Calculated properties

Q: What does PBEsol give for BaCaAgAu2 [I-4m2] (remark: without LO-TO splitting)?
A: The top optical phonon is 190 cm-1.

Task: estimate the PBEsol result for Ca1 Cl3 P1 Zn2 [Pm, monoclinic].
Answer: energy of formation -1.19 eV/atom

Q: What does HSE03 give for ZrPt2Ge3 [Pm]?
A: The density of states within about 0.2 eV of the Fermi level is 0.443 states/eV per atom.

Q: What does PBEsol+D3(BJ) give for K2CdSnBr6 [R3] (remark: doubtful: it includes the strain energy of another functional's geometry)?
A: The energy of formation is -1.42 eV/atom.

Q: What does vdW-DF2 give for Cs2 Hg1 Se1 [Fm-3m, cubic]?
A: The shear modulus (Hill average) is 6.92 GPa, the Young's modulus (Hill average) is 18.45 GPa, the elastic constant C11 is 23.23 GPa, the elastic constant C12 is 15.82 GPa and the elastic constant C44 is 10.51 GPa.

Task: estimate the LDA result for Co1 Cu1 Ni2 [P4/mmm, tetragonal].
Answer: net moment 0.65 μB/atom

Q: What does PET-MAD-S 1.6 (machine-learned potential) give for Al1 As1 Ga2 In1 Sb3 [Pm, monoclinic]?
A: The longitudinal speed of sound in a polycrystal is 4.076 km/s, the transverse speed of sound in a polycrystal is 2.285 km/s and the elastic Debye temperature is 246.7 K.

Task: estimate the PET-OMat-S (machine-learned potential) result for Bi1 Cu1 Rb2 [Cmcm, orthorhombic].
Answer: energy of formation -0.19 eV/atom

Task: estimate the PBEsol result for In2 Pb1 Sn1 [I-4m2, tetragonal].
Answer: lowest optical phonon at the zone centre (negative if imaginary) 59.84 cm⁻¹

Task: estimate the BLYP result for Ag1 Br6 Ge1 Tl1 [P312, trigonal].
Answer: energy of formation -0.64 eV/atom

Q: What does PBEsol give for Cu1 Mn3 N1 [P-4m2, tetragonal] (at the lattice parameters of Mn3GaN)?
A: The density of states within about 0.4 eV of the Fermi level is 0.879 states/eV per atom, the highest zone-centre vibration of the computed cell is 704.5 cm⁻¹ and the largest spin moment on one atom is 2.135 μB.
Experiment gives unstrained Cu1 Mn3 N1 (tetragonal, P4/mmm) an ordered moment of 1.12 μB (for Mn, Mn III site, approximate).

Q: What does SG4 give for monoclinic WP2?
A: The density of states within about 0.2 eV of the Fermi level is 0.270 states/eV per atom.

Task: estimate the M06-HF result for La2 O2 Te1 [I4/mmm, tetragonal].
Answer: calculated smallest direct gap 8.026 eV

Q: What does PET-OMAD-S (machine-learned potential) give for Hg4 Se5 Sn2 Te1 [P3m1, trigonal]?
A: The elastic constant C44 is 10.36 GPa and the Poisson's ratio (Hill average) is 0.420.

Q: What does r²SCAN give for Pd5 Pt1 [P4/mmm, tetragonal] (at the lattice parameters of Pd5Ni)?
A: The lowest optical phonon at the zone centre (negative if imaginary) is 71.91 cm⁻¹.

Task: estimate the HISS result for Ti3Ni2Ga [P4/mmm] (on the lattice of Sc3Ni2Ga).
Answer: calculated band gap 0.00 eV

Task: estimate the rVV10 result for Mo1 Te4 V1 [P-6m2, hexagonal] (-3% strain applied along the [1-100] axis) (remark: without LO-TO splitting).
Answer: top optical phonon 283 cm-1

Q: What does LDA give for Cs1 S1 Sb1 Te1 [R3m, rhombohedral]?
A: The lowest optical phonon at the zone centre (negative if imaginary) is 48.00 cm⁻¹.

Q: What does PET-OMat-S+D3(BJ) (machine-learned potential) give for O1 Zn1 (sheared by +3% between the [0001] and [11-20] axes)?
A: The mean lattice thermal conductivity at 300 K is 43.79 W/(m K), the lattice thermal conductivity across the c axis at 300 K is 41.81 W/(m K), the lattice thermal conductivity along the c axis at 300 K is 47.75 W/(m K) and the mean lattice thermal conductivity at 300 K with a single isotope of each element is 48.65 W/(m K).
Experiment gives unstrained O1 Zn1 (P63mc) a thermal conductivity of 0.6 W/(cm K) and a thermal conductivity of 54 W/(m K) (single crystal, along c, 300 K). Experiment gives unstrained O1 Zn1 (wurtzite, P63mc) a thermal conductivity of 60 W/(m K) (in the basal plane).

Task: estimate the PET-OMAD-S (machine-learned potential) result for As2 In5 N2 P1 [R3m, rhombohedral].
Answer: lowest optical phonon at the zone centre (negative if imaginary) 30.94 cm⁻¹

Q: What does MACE-MPA-0 (machine-learned potential) give for B2 C1 S1 [I-42d, tetragonal]?
A: The bulk modulus is 202 GPa.

Q: What does HSE06 give for Au1 Cd1 Ni1 Sr1 [R3m, rhombohedral] (at the lattice parameters of SrNiAuZn) (remark: without LO-TO splitting)?
A: The top optical phonon is 232 cm-1.

Q: What does r²SCAN-L give for alpha-SnS [Pnma, orthorhombic] (under 4.5 GPa)?
A: The calculated smallest direct gap is 0.925 eV.
In experiments on SnS (orthorhombic, Pnma) at ambient pressure, the smallest direct gap is 1.3 eV (bulk).

Q: What does PET-OMat-S (machine-learned potential) give for Cu2SiO4 [I-42d] (+0.8% biaxial strain in the (001) plane) (remark: without LO-TO splitting)?
A: The top optical phonon is 857 cm-1.

Task: estimate the HSE06 result for MgBe5S2Te4 [P3m1] (-1.5% uniaxial strain along [0001]).
Answer: calculated smallest direct gap 1.904 eV, energy relative to the unstrained cell 2.022 meV/atom and uniaxial stress, positive in tension -2.043 GPa

Q: What does r²SCAN give for Al1 O3 Sc1 [Pm-3m, cubic]?
A: The energy of formation is -3.15 eV/atom.

Task: estimate the HISS result for Mo1 N1 [P6_3/mmc, hexagonal] (+2.4% isotropic strain within the (11-20) plane).
Answer: lowest optical phonon at the zone centre (negative if imaginary) 113.7 cm⁻¹

Q: What does r²SCAN give for hexagonal MoP?
A: The density of states within about 0.4 eV of the Fermi level is 0.385 states/eV per atom, the Drude plasma energy (mean over directions) is 5.499 eV, the Drude plasma energy (in the basal plane) is 5.179 eV, the Drude plasma energy (along c) is 6.089 eV, the resistivity times mean free path, ρλ (mean over directions) is 11.46 10⁻¹⁶ Ω m² and the resistivity times mean free path, ρλ (in the basal plane) is 13.08 10⁻¹⁶ Ω m².

Task: estimate the r²SCAN result for Ba1 Pd1 Sb1 [P-6m2, hexagonal].
Answer: calculated band gap 0.00 eV

Task: estimate the PBEsol result for BaTeSe2 [P4mm].
Answer: density of states within about 0.4 eV of the Fermi level 0.205 states/eV per atom

Task: estimate the WC result for Ag1 Ge1 Y2 [Amm2, orthorhombic].
Answer: calculated band gap 0.00 eV

Task: estimate the vdW-DF2 result for Au5 Se1 [P-62m, hexagonal].
Answer: energy of formation 0.13 eV/atom